Computed values

Within GW (G0W0@HSE06), antifluorite rubidium oxide [Fm-3m, No. 225] is found to have a theoretical band gap of 3.22 eV.